DFT results

We ran MACE-MPA-0 (machine-learned potential) on ordered Pt3Al0.25Ga0.75 [#111] and found that its ΔEf is -0.52 eV/atom.
We ran r²SCAN on TaPtNiCu [#119] and found that its ΔEf is -0.42 eV/atom.
We ran rVV10 on HfSeH2 [#166] and found that its ΔEf is -0.71 eV/atom.
When Fe4Ni5 [Immm] is calculated with GGA-PBEsol, the ΔEf is 0.03 eV/atom.
We ran PET-OMat-S (machine-learned potential) on ordered CdSe0.4Te0.6 [#44] and found that its ΔEf is -0.52 eV/atom.
We ran PET-OMat-S (machine-learned potential) on CoIrCu4In6 [C2/m] and found that its ΔEf is 0.09 eV/atom.
We ran r²SCAN on Hf2TaSi2 [P4/mbm] and found that its ΔEf is -0.84 eV/atom.
We ran GGA-PBEsol on Sc3Ir2NiSn3 [#189] and found that its ΔEf is -0.83 eV/atom.
We ran GGA-PBEsol on Rb2CdNiF6 [Fm-3m] (remark: not the ground state) and found that its ΔEf is -2.29 eV/atom.
We ran PET-OMat-S (machine-learned potential) on Co2AlGe2 [P-3m1] and found that its ΔEf is -0.30 eV/atom.
When PtPdAgGa [P4mm] is calculated with r²SCAN, the ΔEf is -0.45 eV/atom.
When Ca2GaGeAs [P21/m] is calculated with LDA, the ΔEf is -0.73 eV/atom.
When SrLaTeSe [#160] is calculated with r²SCAN, the ΔEf is -2.07 eV/atom.
We ran GGA-PBEsol on Na5CuN2 [#139] and found that its ΔEf is 0.13 eV/atom.
When Ti6Rh7Al16 [Fm-3m] is calculated with r²SCAN-L, the ΔEf is -0.74 eV/atom.
When CuInSeS [#9] is calculated with TM (remark: doubtful: it includes the strain energy of another functional's geometry), the ΔEf is -0.41 eV/atom.